First-principles data

Compound, Space group, Theory, Remark, "Energy of mixing ΔE_mix (reference states: ZnY₂GeN₄ and ZnIn₂GeN₄, both in space group I4̄2m) [meV per atom]"
ZnYInGeN₄, "C2, #5", TPSSh, doubtful: it includes the strain energy of another functional's geometry, -18.43